Simulation summary

r2SCAN+rVV10 predicts that Ga1 O6 Sc3 (#148) (face: (1 1 3)) has a surface energy of the most stable (113) termination of 1.62 J/m^2 and an electron work function ϕ of the (113) facet in its energetically favoured termination of 6.54 eV.